Calculated properties

We ran r2SCAN meta-GGA on an O atom (of a hydroxyl; neighbours Zn at 2.05 Å (which has 4 O), In at 2.10 Å (5 O), Zn at 2.10 Å (4 O); H at 1.042 Å; 1.04 Å from the defect) at interstitial H (charge +1; as a hydroxyl; nearest metals Zn at 2.5 Å, In at 2.6 Å, Ga at 2.6 Å, Zn at 2.6 Å and Zn at 2.8 Å) in amorphous InGaZnO4 with a low mass density of 4.75 g cm⁻³ (remark: not checked against measurements; a learned potential made the glass; includes a lasting rearrangement of the glass; without the cell's charged background, about 0.2 eV higher per unit of positive charge; with the core hole its sign may differ) and found that its initial-state O 1s binding-energy shift (relative to its element's mean in the defect-free film) is 0.60 eV and its initial-state O 1s binding-energy shift (relative to the same atom without the defect) is 0.26 eV.